First-principles data

- cubic TiTaV4 (F-43m, cubic): r2SCAN nearest neighbours (V–V) 2.51 Å, nearest neighbours (Ta–V) 2.94 Å, nearest neighbours (Ti–V) 2.94 Å
- monoclinic RbGd(SeO4)2 (C2/m, monoclinic): r2SCAN nearest neighbours (Se–O) 1.61 Å, nearest neighbours (Gd–O) 2.26 Å, nearest neighbours (Rb–O) 3.02 Å
- monoclinic C7H6AgF3N4O3S (P2_1, monoclinic): r2SCAN+rVV10 nearest neighbours (Ag–N) 2.11 Å
- NdCuOSe (P4/nmm): r2SCAN nearest neighbours (Nd–O) 2.33 Å, nearest neighbours (Cu–Se) 2.51 Å